DFT results

1. zinc-blende SiGe(110) slab (F4̄3m), 4.0-Å-thick slab passivated with hydrogen: PET-MAD-S 1.6 (machine-learned potential) surface energy relative to the bulk and H2 molecules 0.310 J/m²
2. 4H-silicon carbide(101̄0) slab, 5.4-Å-thick slab passivated with hydrogen: DFT (LDA) (remark: doubtful: it includes the strain energy of another functional's geometry) surface energy relative to the bulk and H2 molecules -0.149 J/m²
3. R8 germanium(112̄0) slab, 12.3-Å-thick slab passivated with hydrogen: DFT-PBEsol surface energy relative to the bulk and H2 molecules 0.497 J/m²
4. diamond cubic silicon(111) slab, 15.7-Å-thick slab passivated with hydrogen: DFT-PBEsol surface energy relative to the bulk and H2 molecules 0.135 J/m²